Calculated properties

HfPd6Al [Cmmm] (P4/mmm order) was studied in r2SCAN+SOC, where its density of states within about 0.4 eV of the Fermi level equals 0.418 states/eV per atom.
V2P [Pnma] was studied in PBEsol, where its density of states within about 0.4 eV of the Fermi level equals 0.827 states/eV per atom.
Within PBEsol, MgCdY6Zn4 [P4/mmm] is found to have a density of states within about 0.4 eV of the Fermi level of 0.888 states/eV per atom, a shear modulus (Hill average) of 31.72 GPa, a Young's modulus (Hill average) of 80.81 GPa, an elastic constant C11 of 88.49 GPa, an elastic constant C12 of 45.81 GPa and an elastic constant C13 of 48.11 GPa.
TiBi4 [Ibam] was studied in HISS+SOC, where its density of states within about 0.4 eV of the Fermi level equals 0.418 states/eV per atom.
Within r2SCAN, CoFeBi2O8 [Cmmm] (at 1.5 GPa) is found to have a density of states within about 0.4 eV of the Fermi level of 0.205 states/eV per atom, a spin polarisation near the Fermi level of -11.60 % and a largest spin moment on one atom of 2.203 μB.
Within MS-B86bl, Sn9Si2C [P3m1] (-0.8% uniaxial strain along [1-100]) is found to have a density of states within about 0.4 eV of the Fermi level of 0.202 states/eV per atom.
LiZrPdAl [P-43m] was studied in PBEsol, where its density of states within about 0.4 eV of the Fermi level equals 0.300 states/eV per atom and its energy relative to the F-43m order equals 136.5 meV/atom.
Within PBEsol, VNbO4 [P21/m] (+4.5% shear strain between [001] and [100]) is found to have a density of states within about 0.4 eV of the Fermi level of 0.337 states/eV per atom, a spin polarisation near the Fermi level of 66.77 %, a largest spin moment on one atom of 1.524 μB, an energy relative to the unstrained cell of 2.332 meV/atom and a shear stress of 0.956 GPa.
Au5CoCu4Bi2 [Cm] was studied in r2SCAN (remark: not the ground state), where its density of states within about 0.4 eV of the Fermi level equals 0.340 states/eV per atom, its spin polarisation near the Fermi level equals -8.81 % and its largest spin moment on one atom equals 1.978 μB.
Sn2WMoTe8 [P3m1] was studied in r2SCAN, where its density of states within about 0.4 eV of the Fermi level equals 0.362 states/eV per atom.
Within r2SCAN, CaPd5AlGa [Cmcm] is found to have a density of states within about 0.4 eV of the Fermi level of 0.322 states/eV per atom and an energy relative to the I4mm order of -0.733 meV/atom.
Fe5Ni4Si3 [C2/m] was studied in N12, where its density of states within about 0.4 eV of the Fermi level equals 0.869 states/eV per atom, its spin polarisation near the Fermi level equals -26.30 % and its largest spin moment on one atom equals 2.371 μB.